diamond-cubic germanium, Cr on a lattice site, at the measured lattice, charge -1, spin 3/2, about C3v symmetry, nucleus: Ge with 4 Ge at 2.42 to 2.45 Å, 4.12 Å from the atom with the most spin, mean of 3 alike | DD-PBE0 on HSE06 geometries (remark: may be spin-contaminated; sensitive to the k-mesh; rough, as it's sensitive to the k-mesh; the isotropic part lacks core polarization) | ⁷³Ge isotropic HF parameter a -9.20 MHz | ⁷³Ge dipolar hyperfine constant T (A∥ = a_iso + 2T) -0.18 MHz
reaction Ru(C6H6)(chd)* → Ru(C6H6)* + chd* on Al/Ru-terminated RuAl(110), chd: 1,3-cyclohexadiene | RPBE//rev-vdW-DF2 (remark: the path may rise further; only an estimate, as no saddle converged) | E_a,app (from the gas-phase reactant) 2.35 eV
monoclinic zirconium oxide [P2₁/c, No. 14], Ni replacing Zr, charge +1, spin 1/2, about C1 symmetry, nucleus: O with 1 Ni at 1.87 Å and 3 Zr at 2.19 to 2.32 Å, 3.8 Å from the atom with the most spin | PBEsol on HSE06 geometries (remark: a lower, rearranged state exists) | a_iso(¹⁷O) 3.94 MHz | axial component of the ¹⁷O hyperfine tensor, (A∥ − A_iso)/2 3.14 MHz | quadrupolar coupling constant χ of oxygen-17 -6.31 MHz | site spin magnetisation (Voronoi-cell integration) -0.006 electrons
reaction Mo((CH3)3CNH2)((CH3)3CN)(NH)* → Mo((CH3)3CN)(NH)* + (CH3)3CNH2* on Mo/N-terminated β-Mo2N(001) | harmonic transition-state theory on rev-vdW-DF2 (remark: this method missed its lab check on barriers) | log10(k_f/s⁻¹) at 200 °C 9.0 | log10(k_f/s⁻¹) at 300 °C 10.0 | log10(k_f/s⁻¹) at 400 °C 10.7
amorphous Al2O3 on amorphous InGaZnO4, O atom (bonded to 1 S at 1.71 Å, 1 Al at 1.84 Å and 1 In at 2.15 Å; bonded to the added S; at the interface) at an O vacancy with added S (charge +2; 0.7 Å into the amorphous InGaZnO4 from the interface) in a stack | HSE06 ΔSCF (remark: atoms' shifts narrowly missed their lab check; one small model of the interface; includes a wider rearrangement of the stack; atoms move off their sites) | E_B(O 1s, with defect) − E_B(O 1s, same atom without defect) 2.45 eV
α-cristobalite SiO2(101) with 4.9 single silanols per nm², band of the O-H stretch of hydrogen-bonded OH bonded to Si (one mode per cell) at the reacting site after the step O-HfCl3* + iPrOH → O-HfCl2(OiPr)* + HCl (earlier: HfCl4 binds at O-H and loses Cl as HCl), 1.6 nm² cell | r²SCAN+rVV10 (remark: the product may have lower forms) | mean bond distance of the stretching bonds 0.973 Å | longitudinal Cartesian force constant between the bonded atoms 43.7 eV/Å² | H···Cl hydrogen bond distance 2.20 Å
Ta2C [P-3m1], In migration by the vacancy mechanism, on Ta's site, paired with a vacancy of Ta | PBEsol on r²SCAN geometries (remark: not checked against measurements; activation energies built on it missed their lab check) | E_m in the (001) plane 4.01 eV | E_m (3D), upper bound 6.21 eV | E_saddle,max (solute hops) − E_min (solute–vacancy pair) 1.93 eV
a-In–Ga–Zn–O with cation ratio In:Ga:Zn = 5:1:3, O atom (of a hydroxyl; neighbours In at 2.11 Å (which has 6 O), Zn at 2.13 Å (5 O); H at 1.008 Å; 1.01 Å from the defect) at interstitial H (charge +1; as a hydroxyl; nearest metals In at 2.5 Å, In at 2.6 Å, Zn at 2.6 Å, In at 2.7 Å and Zn at 2.7 Å), 1 eV broadening, energies calibrated against the measured ZnO peak | r²SCAN with half a core hole (remark: such values missed their lab check; a learned potential made the glass) | O K-edge absorption threshold (taken at a cross-section of 0.25 Mb) 532.86 eV | O K-edge XAS centroid (528–548 eV) 539.88 eV | energy of the 1st of 2 peaks in the oxygen K-edge X-ray absorption spectrum 536.0 eV | energy of the 2nd of 2 peaks in the O K-edge XANES 540.7 eV
B–O hydrolysis assisted by H₃PO₄(aq) in borosilicate glass modeled as the B(OH)F–OSi(OH)₃ cluster, microsolvated by 3 extra waters, 1 mol/L etchant, associative route | LC-ωPBE-D3(BJ)/SMD//B3LYP-D4 (remark: this method missed its lab check; no saddle was found, so a constrained structure stands in for it) | ΔG_TS4 relative to the sum of the isolated reactants (B-O scission, T = 25 °C) 39.8 kJ mol⁻¹
shorted metal-ferroelectric-metal structure of Pca2_1 ZrO₂(001) with W(110) as top and bottom electrodes, 8 cation planes thick, bcc W strained to fit the film, abrupt single-domain model, polarization counted from cubic fluorite, with 1/2 F added for each outermost cation at its top interface, at the bottom electrode | TASK on r²SCAN+rVV10 geometries (remark: the same calculation in r2SCAN+rVV10 missed its lab check; includes any change in the interface's bonding) | electron barrier change ΔΦ_n upon polarization switching (away from the electrode minus toward it) -0.34 eV
4H-carborundum, Si–P complex (Si_C–P_C), 4H polytype, charge +1, Cs symmetry, local vibrational mode: the highest of 3, in a phonon gap | r²SCAN (remark: its lab check passed, but had no case like this) | harmonic vibrational frequency 689 cm-1 | wavenumber ν̃ in the harmonic approximation (Si-30 replacing Si-28 on the defect's Si site) 678 cm-1
the reaction Ir(cyclo[C(CH2)CHCHCHCH])* → Ir* + cyclo[C(CH2)CHCHCHCH]* on Ir(100) | harmonic transition-state theory on RPBE//rev-vdW-DF2 (remark: an adsorbate's ring lies on the surface, and has nearly left its metal) | log10(k_f/s⁻¹) at 200 °C -3.5 | log10(k_f/s⁻¹) at 300 °C -0.5 | log10(k_f/s⁻¹) at 400 °C 1.5
HfZrO4 [Pc], N on O's site, on the O site with 2 Hf + 2 Zr neighbours at a mean 2.19 Å, net spin 0 μB at charge +7 and 1 μB at charge +6, in a metastable form at charge +6 | DD-r²SCAN (remark: it has rearranged away from the named sites; one charge is never the lowest (negative U); an unsure charge correction; a lower structure may be missing; the host also self-traps holes; such values missed their lab check) | spectral width of the emission at T = 0 K (h⁺ capture, initial q = +6) 0.56 eV
reaction Si2H6* → 2 SiH3* on Si-terminated tetragonal MoSi2(112) precovered with 4.0 N(CH3)2 per nm², surface cell area 1.24 nm² | r²SCAN+rVV10//rev-vdW-DF2 (remark: the same calculation in rev-vdW-DF2 missed its lab check on clean surfaces' barriers; an adsorbed state may be short-lived; the barrier may be too high, as the path starts above the reactants' lowest state) | transition-state energy relative to the separately adsorbed products 1.79 eV
amorphous In-Zn oxide (In:Zn = 1:2), O atom (bonded to 1 In and 3 Zn; 2.65 Å from the defect) at an O vacancy (charge +2; the missing O was bonded to 1 In and 3 Zn; nearest metals Zn at 2.0 Å, Zn at 2.1 Å, Zn at 2.5 Å, In at 2.8 Å and In at 2.9 Å) | HSE06 on r²SCAN geometries (remark: such values missed their lab check; a learned potential made the glass; includes a lasting rearrangement of the glass) | C_Q (e²qQ/h) of ¹⁷O 4.21 MHz
H-covered AlN(000-1) surface, reaction GaCl(g) + H* → GaHCl* (insertion in a surface bond) at a surface N atom, one top atom in four left bare, the rest capped with H, 1.00 nm² cell | r²SCAN+rVV10 (remark: its k-points omit Γ, so the gap may be too wide) | energy of the slab's highest occupied state with respect to vacuum prior to reaction -4.29 eV | energy of the slab's lowest unoccupied state relative to the vacuum level before reaction -0.70 eV
ferroelectric orthorhombic hafnium dioxide, Co replacing Hf, chemical potentials referenced to the elemental phases | HSE (remark: a hybrid suits this metal reservoir poorly; not checked against measurements) | defect formation enthalpy with the Fermi energy at midgap 6.64 eV | stable charge state q at midgap E_F -2 e | ΔE_f(q = +2) with the Fermi energy at the VBM 7.85 eV | ΔE_f(q = -1) with the Fermi energy at the VBM 10.70 eV | ΔE_f(q = -2) with the Fermi energy at the VBM 12.74 eV | ΔE_f(q = -3) with the Fermi energy at the VBM 18.45 eV
reaction Ti(CH3)2Cp2(g) + 2 SiHCl3(g) + 6 H2(g) → TiSi2(s) + 6 C2H4(g) + 6 HCl(g) | optB88-vdW//rev-vdW-DF2 (remark: this method missed its lab check, putting depositions too far uphill) | ΔE_elec of reaction 5.92 eV | Gibbs free energy of reaction at 200 °C and 1 bar partial pressure of each gas 3.57 eV | Gibbs free energy of reaction at 300 °C and 1 bar partial pressure of each gas 2.99 eV | Gibbs free energy of reaction at 400 °C and 1 bar partial pressure of each gas 2.43 eV
wurtzite gallium(III) nitride, Sc–B complex (Sc_Ga–B_Ga), charge +1, Cs symmetry, local vibrational mode: the 3rd highest of 8, mostly of atoms other than the defect's B | r²SCAN | harmonic vibrational frequency 833 cm-1 | ω_harm (defect B: ¹¹B → ¹⁰B) 834 cm-1
zinc-blende gallium(III) phosphide [F-43m, No. 216], vacancy–S complex (V_Ga–S_P), charge -2, atom: Ga with 1 S at 2.35 Å and 3 P at 2.36 Å, 2.3 Å from the defect | PBEsol ΔSCF on r²SCAN geometries (remark: such values missed their lab check, which had only other elements; one k-point can split like atoms by about 0.3 eV) | Ga 2p core-level binding energy shift from the defect-free crystal -0.23 eV
surface reaction WCl₆_ad → WCl₅_ad + Cl_ad on Si-terminated WSi₂(112) (tetragonal phase) in the presence of 18.5 coadsorbed W per nm², surface cell area 1.24 nm² | harmonic transition-state theory on r²SCAN+rVV10//rev-vdW-DF2 (remark: the same calculation in rev-vdW-DF2 missed its lab check on clean surfaces' barriers; an adsorbed state may be short-lived; it may split as it lands; the layer is metastable; only an estimate, as no saddle converged) | log10(k_f/s⁻¹) at 200 °C 11.5 | log10(k_f/s⁻¹) at 300 °C 11.7 | log10(k_f/s⁻¹) at 400 °C 11.8 | log10 k_b (s⁻¹ per site, unit coverages) at 300 °C -31.0
dissociation of adsorbed HCl into adsorbed Cl and H on Si/Ti-terminated Ti₅Si₃(0001) | harmonic transition-state theory on r²SCAN+rVV10//rev-vdW-DF2 (remark: the same calculation in rev-vdW-DF2 missed its lab check on barriers; run without spin, with rev-vdW-DF2's change with spin added; the program warned about an electronic state; the saddle is mainly another motion than the bond's breaking) | log10(k_f/s⁻¹) at 200 °C 12.8 | log10(k_f/s⁻¹) at 300 °C 12.8 | log10(k_f/s⁻¹) at 400 °C 12.8 | log10 k_b (s⁻¹ per site, unit coverages) at 300 °C -19.7 | common logarithm of the reaction probability per molecule striking the surface from the gas at 300 °C 0.0
isolated Co adatom on Au(111) under 3% biaxial compressive strain | RPBE (remark: not checked against measurements) | hopping barrier along the easiest diffusion direction 0.007 eV
Si(100)-(2×1) with one Si–OH and one Si–H on every dimer (same-side OH ordering along the row), reaction O-H* + O-Sn(NMe2)3* → (O)2Sn(NMe2)2* + HNMe2 (later ligand exchange; following O-H* + Sn(NMe2)4 → O-Sn(NMe2)3* + HNMe2; the grafted Sn is bonded to one O of the surface), 1.18 nm² supercell | r²SCAN+rVV10 | saddle-point distance R(H···N) of the bond formed in the reaction 1.12 Å | saddle-point distance R(Sn···O) of the bond formed in the reaction 3.09 Å | TS bond length of the scissile O-H bond 1.41 Å | TS bond length of the scissile Sn-N bond 2.14 Å
tetragonal niobium monophosphide [I4₁md, No. 109], substrate-free layer, 0.66 nm thick, parallel to the (112) plane, asymmetric slab of 6 atomic layers, ordered O adlayer (3.4 atoms/nm²) on the Nb-terminated top surface | RPBE on rescaled r²SCAN geometries (remark: not checked against measurements) | energy of adsorption per oxygen atom from 1/2 O₂, negative when bound, neglecting zero-point vibrations -3.82 eV
an In vacancy near the interface of Al2O3 on cation-terminated In0.5Ga0.5As(001), 6.4 Å into the In0.5Ga0.5As from interface 2, the lower cation-terminated (001) face of In0.5Ga0.5As against Al2O3, at a site bonded to 4 As, Fermi level at the VBM of In0.5Ga0.5As, against tetragonal In | r²SCAN (remark: one site in one model; not checked against measurements) | E_form(q = -1) 3.56 eV | E_form(q = -2) 3.71 eV | E_form(q = -3) 4.24 eV
(110) face of bare molybdenum, ordered monolayer of the thiol C7H8S (R-SH → RS* + ½ H2, R = benzyl), 4.77 × 10¹⁴ molecules/cm², 2 per cell | BEEF-vdW on rev-vdW-DF2 geometries (remark: this kind of calculation missed its lab check; such changes were mostly too negative) | work function shift ΔΦ on coating -1.49 eV
interstitial O near the interface of amorphous Al2O3 on amorphous In3GaZn2O8, 2.9 Å into the amorphous Al2O3 from interface 2, bonded to 2 Al + 1 In at charge +2, bonded to 2 Al + 1 Zn at charge -2, Fermi level at the VBM of amorphous In3GaZn2O8, against O2 molecules | HSE (remark: one site in one model; the defect moves or rebonds away from this site; not checked against measurements) | E_form(q = +1) 0.24 eV | E_form(q = 0) 1.16 eV
bare θ-TaN(0001), ending in Ta, O atom (in C6MoO6; bonded to C, and to 2 Ta of the surface; one of 2 alike) of reacted Mo(CO)6 (split into C5MoO5 (on Ta) and CO (on Ta)), adsorbate coverage of 1.12 per nm² | r²SCAN ΔSCF on r²SCAN+rVV10 geometries (remark: not checked against measurements; the surface is metastable, as it has a lower form; other products may be lower) | O 1s XPS chemical shift (work function of the adsorbate-free surface added) from O bound to C in gas-phase molybdenum hexacarbonyl -2.89 eV | initial-state part of the O 1s shift (relative to O bonded to C in gaseous hexacarbonylmolybdenum, after adding the adsorbate-free surface's work function) 0.08 eV | final-state (screening) part of the O 1s shift (relative to O bonded to C in gaseous hexacarbonylmolybdenum, after adding the adsorbate-free surface's work function) -2.97 eV
Si₀.₅Ge₀.₅(100) with Si–OH and Ge–H on every dimer, alternating sides along the dimer row, C atom (in C5H2F6O2; bonded to 3 F and C; one of 2 alike) of reacted hexafluoroacetylacetone (enol) (inserted into a surface Ge-Si bond), adsorbate coverage of 0.82 per nm² | r²SCAN ΔSCF on r²SCAN+rVV10 geometries (remark: not checked against measurements; one random arrangement of the alloy; other products may be lower) | initial-state part of the C 1s shift (relative to C bonded to 3 F and C in gaseous Hhfac, a mean over 2 such atoms) -1.02 eV
isolated Al adatom on Cu(100) under 1.5% biaxial compressive strain | transition-state theory on PBEsol with r²SCAN+rVV10's prefactor (remark: not checked against measurements) | k_hop per path along the easiest direction (T = 25 °C) 5200 s⁻¹ | k_hop per path along the easiest direction (T = 100 °C) 350000 s⁻¹ | k_hop per path along the easiest direction (T = 250 °C) 4.2e+07 s⁻¹ | k_hop per path along the easiest direction (T = 400 °C) 6.1e+08 s⁻¹
amorphous In-Ga-Zn oxide (In:Ga:Zn = 4:1:1), O atom (bonded to 2 In, 1 Ga and 1 Zn at 1.98 to 2.25 Å), defect-free, quenched sample 5 | LAK on r²SCAN geometries (remark: such values missed their lab check; a learned potential made the glass; the sign means little, as η is near 1) | C_Q (e²qQ/h) of ¹⁷O -2.39 MHz